We ran G0W0@ωB97X-D3(BJ)//ωB97X-D3(BJ) on gaseous GaOF (name: fluorooxogallium) and found that its binding energy of occupied level 1 counted down from the HOMO, degenerate levels counted once is 10.9 eV.